A Cr atom occupying a Ti lattice site (CrTi) in rutile TiO₂ (q = +1, S = 1/2, approximately C1 symmetry) was studied in HSE06, where its sum of Cr atomic spin populations equals 1.15 electrons, its sum of O atomic spin populations equals -0.19 electrons and its sum of Ti atomic spin populations equals 0.04 electrons.